Simulation summary

Task: estimate the r2SCAN result for Sc2GeTe4 [C2/m].
Answer: calculated band-gap energy 0.51 eV